Simulation summary

Q: What does r²SCAN+rVV10 give for RbMn2Zn2As3 in P4mm?
A: The largest atom-resolved magnetic moment is 3.93 Bohr magnetons, the spontaneous magnetization is 0.00 T and the E(lowest non-FM order) − E(FM) is -419 meV per magnetic atom.

Task: estimate the r²SCAN+U result for AgMnF6 in #13 (remark: the magnetic order is undecided).
Answer: largest atom-resolved magnetic moment 2.51 Bohr magnetons, spontaneous magnetization 0.33 T and E(lowest non-FM order) − E(FM) 0.0 meV per magnetic atom

Task: estimate the DFT-r2SCAN result for LiCoNi2N in #123.
Answer: largest atom-resolved magnetic moment 1.58 Bohr magnetons, spontaneous magnetization 0.55 T, abs((N_↑ − N_↓)/(N_↑ + N_↓)) at E_F 53 % and E(lowest non-FM order) − E(FM) 93 meV per magnetic atom

Task: estimate the r²SCAN+rVV10 result for NbNiAl in #63 (remark: the magnetic order is undecided).
Answer: largest atom-resolved magnetic moment 0.37 Bohr magnetons, spontaneous magnetization 0.23 T, abs((N_↑ − N_↓)/(N_↑ + N_↓)) at E_F 14 % and E(lowest non-FM order) − E(FM) 0.0 meV per magnetic atom

Q: What does DFT-r2SCAN give for potassium ferrate (K2FeO4) in #164?
A: The largest atom-resolved magnetic moment is 1.27 Bohr magnetons, the spontaneous magnetization is 0.00 T and the E(lowest non-FM order) − E(FM) is -2 meV per magnetic atom.

Task: estimate the DFT-r2SCAN result for NaCuFe2O4 in #4.
Answer: largest atom-resolved magnetic moment 3.49 Bohr magnetons, spontaneous magnetization 0.00 T and E(lowest non-FM order) − E(FM) -414 meV per magnetic atom

Task: estimate the r²SCAN+rVV10 result for RuOCl2·2H2O in #12.
Answer: largest atom-resolved magnetic moment 0.57 Bohr magnetons and E(lowest non-FM order) − E(FM) -63 meV per magnetic atom

Task: estimate the r²SCAN+rVV10 result for RbBiMgMnO6 in #149.
Answer: largest atom-resolved magnetic moment 2.54 Bohr magnetons, spontaneous magnetization 0.00 T and E(lowest non-FM order) − E(FM) -21 meV per magnetic atom